{"compound": "Cs2SeF2Br2Cl2", "space_group": "No. 69", "method": "HSE06", "remark": "doubtful: it includes the strain energy of another functional's geometry", "Cs2SeF2Cl4–Cs2SeF2Br4 mixing energy (I4/mmm endmembers as reference) [meV per atom]": 1.300}